The (11-20) facet of ordered Ga0.25Al0.75As (space group R3m) was studied in r2SCAN, where its E_surf equals 0.82 J m-2.
CsAgTe (space group P6_3/mmc) (carriers: both) was studied in HSE06, where its m_e* (HSE06, lightest direction) equals 0.11 m_e, its effective mass m* of electrons along the axis of largest mass from the HSE06 hybrid functional equals 0.39 m_e, its density of states effective mass for electrons m_de with the HSE06 hybrid functional equals 0.16 m_e, its assured HSE06 electron DOS effective mass equals 0.16 m_e, its N_v*K* (electrons, HSE06) equals 1.2 and its assured Fermi surface complexity factor for electrons from HSE06 equals 1.2.
Within r2SCAN, NaCl-type SnAs is found to have a cell volume per atom of 23.8 A^3/atom.
Within GW (G₀W₀@r2SCAN), CsMg6Al5Te14 (space group P1) is found to have a theoretical bandgap of 3.63 eV.